First-principles data

Q: What does r2SCAN+SOC give for Sc$_{16}$Al$_{15}$Au in Fm$\bar{3}$m, No. 225?
A: The density of states within about 0.4 eV of the Fermi level is 0.512 states/eV per atom.

Q: What does r²SCAN give for SrHfSb2 in R-3m?
A: The density of states within about 0.4 eV of the Fermi level is 0.201 states/eV per atom.

Task: estimate the GGA-PBEsol result for Ge4S5Se3 in Cm.
Answer: density of states within about 0.4 eV of the Fermi level 0.227 states/eV per atom

Q: What does r²SCAN give for a neutral Se-on-Te antisite in PtSeTe in P3m1 (27-atom cell)?
A: The density of states within about 0.4 eV of the Fermi level is 0.279 states/eV per atom.

Q: What does GGA-PBE give for cobalt on the platinum site ($\mathrm{Co_{Pt}}$) in PtPdNi$_{2}$Si$_{4}$ in Pm, No. 6 (1 in 4)?
A: The density of states within about 0.4 eV of the Fermi level is 0.298 states/eV per atom.

Q: What does revTPSS give for Ti6TaNbSi8 in Cmmm?
A: The density of states within about 0.4 eV of the Fermi level is 0.573 states/eV per atom.

Q: What does GGA-PBE give for LiMoN2 in Cm (under +2% of biaxial strain in the (10-10) plane (on the ordered crystal's own axes)) (remark: doubtful)?
A: The density of states within about 0.4 eV of the Fermi level is 0.524 states/eV per atom.

Task: estimate the GGA-PBE result for a neutral Rh vacancy (next to 4 Hf, 1 In, 3 Li and 6 Rh) in LiHf2Rh4In in R-3m (32-atom cell).
Answer: density of states within about 0.4 eV of the Fermi level 0.391 states/eV per atom

Q: What does RPBE give for antimony on the niobium site ($\mathrm{Sb_{Nb}}$) in TaNbC$_{2}$ in P$\bar{3}$m1, No. 164 (25% Sb)?
A: The density of states within about 0.4 eV of the Fermi level is 0.365 states/eV per atom.

Task: estimate the GGA-PBEsol result for MnFe$_{3}$ in Cmmm, No. 65.
Answer: density of states within about 0.4 eV of the Fermi level 1.138 states/eV per atom, spin polarisation near the Fermi level 39.96 % and largest spin moment on one atom 2.257 μB

Q: What does GGA-PBEsol give for RbKBa$_{6}$ in P$\bar{6}$m2, No. 187?
A: The density of states within about 0.4 eV of the Fermi level is 1.578 states/eV per atom.

Q: What does r²SCAN give for neutral hydrogen at an interstitial site ($\mathrm{H_{i}}$) in TiTaSi$_{4}$ in Amm2, No. 38 (30-atom cell)?
A: The density of states within about 0.4 eV of the Fermi level is 0.391 states/eV per atom.